DFT results

| formula | space group | case | theory | remark | net magnetization [Bohr magnetons per atom] |
|---|---|---|---|---|---|
| CrPd3Cu3 | P63/m | (0001) surface, 6.6 Å film | DFT-HSE06 | not the ground state; doubtful: the cells may be in different spin or electronic states, so their differences needn't come from the stated change | 0.60 |
| SnMnTl2Cl6 (11-20) surface | R-3 | 3.7 Å thick layer | PBEsol+SOC | not the ground state | 0.50 |
| NiMnSTe | R3m | - | DFT (LDA) | - | 0.85 |
| Ga2CoFe4 | R-3m | - | DFT-r2SCAN | - | 1.64 |
| Co3ZrHf2 | P4/mmm | - | DFT-HSE06 | doubtful | 0.48 |
| barium cobaltite (BaCoO3) | Cmcm | (100)-oriented surface, 5.7 Å thick layer | r²SCAN+rVV10 | - | 0.60 |
| Al2Au2U (110) surface | Cmme | 4.3 Å thick layer | PBEsol+SOC | not the ground state | 0.53 |
| beta-BiFeO3 | Pnma | (100) surface, 11.1 Å film | DFT-r2SCAN | not the ground state | 1.00 |